First-principles data

Formula, Case, Theory, Remark, E_mix (reference: AlN and GaN sheets of the same type) [meV per atom]
ordered Al₀.₅Ga₀.₅N, atomically thin sheet, PET-OMat-S (machine-learned potential), doubtful: the cell and its end members may not have kept one structure, 6.390